| crystal | system | method | remark | E_t − E_v (+2/+1), a-Al2O3 [eV] | E_t − E_v (+1/0), a-Al2O3 [eV] |
|---|---|---|---|---|---|
| V_O–N complex near the a-Al2O3/a-SiO2 interface | d_int = 0.6 Å (in a-Al2O3, from interface #1) | TASK | one site in one model; the glass itself may hold the carrier; an unsure charge correction; the same calculation in HSE06 missed its lab check | 0.55 | 0.39 |